First-principles data

Compound	Case	Method	Remark	Expansion (+) or contraction (−) of the 3–4 cation layer spacing relative to bulk (numbering starts at the face the polarization points toward) [%]	Expansion (+) or contraction (−) of the 4–5 cation layer spacing relative to bulk (numbering starts at the face the polarization points toward) [%]
unsupported (001) nanosheet comprising 6 cationic layers of orthorhombic Pca21-HfO2	polar c axis, 1×2 supercell, 1 F⁻ adsorbed on the positive surface and as many O replaced by F on the negative surface per 52 Å² cell	r²SCAN+rVV10	not checked against measurements	0.8	1.9